At the B3LYP-D4/C-PCM level, silicon–carbon bond rupture by F⁻ together with NH4⁺ in water for the Si(OSiH3)2(OH)–CH3 cluster representing a low-k organosilicate (3 further explicit waters, etchant at 1 mol/L, its parts already together, direct path with no adduct) (remark: this method missed its lab check) shows a ΔG at 25 °C from the lower to the upper of the two points defining the ωB97M-V barrier of 204.3 kJ mol⁻¹.